Calculated properties

Crystal	Symmetry	System	Method	Remark	Result
monoclinic FeNb5	C2/m	-	hybrid DFT (HSE06)	-	density of states within about 0.4 eV of the Fermi energy 0.790 states/eV per atom; spin polarisation in the vicinity of the Fermi level -9.93 %; largest local spin magnetic moment μ_spin 2.950 Bohr magnetons
hexagonal PtZrSi	P6_3mc	substitutional Cu on the Pt site, 1/12 substitution	WC	doubtful: it includes the strain energy of another functional's geometry	substitutional energy 1.61 eV
tetragonal Mg3Si2	P4_32_12	(100) surface, 5.2 Å thick layer	DFT (LDA)	-	vacuum work function 3.99 eV
orthorhombic Al2IrSc	Cmcm	-	hybrid DFT (HSE06)	-	density of states within about 0.2 eV of the Fermi energy 0.441 states/eV per atom